Simulation summary

Crystal, Symmetry, Case, Method, Result
ScZr2In3, Cmmm, -, DFT-PBEsol, E_form -0.4 eV per atom
YScMn2CSi2, Cm, "(0 1 0) surface plane, 9.2 Å film", optB88-vdW, work function 3.8 eV
In6AlP6Sb, R3m, "Vac_In^0 center (site 3 of 6), 42-atom cell, from the pure elements", SevenNet-l3i5 (machine-learned potential), energy of formation 0.6 eV
Ag2CdSiSSe3, Cm, "(010) surface, 4.1 Å film", DFT-r2SCAN, IP 5.7 eV